Simulation summary

According to DFT (PBEsol), MoFe2B4(001) surface (space group Immm, no. 71) (film 6.2 angstroms in thickness) has an average nearest-neighbour interatomic distance of 1.937 angstrom, a film thickness measured between the outermost atomic centers of 4.547 angstrom and a shortest interatomic distance of 1.793 angstrom.
According to DFT (PBEsol), TiWC (space group P3m1) has a density of electronic states g(E) within roughly 0.4 eV on either side of the Fermi level of 0.444 states/eV per atom.